First-principles data

## Hf2MoSb (space group P4/mmm)
PBEsol results
volume: 19.3 Å³/atom

## ScAgTe2 (space group R3m)
BEEF-vdW results
volume: 30.4 Å³/atom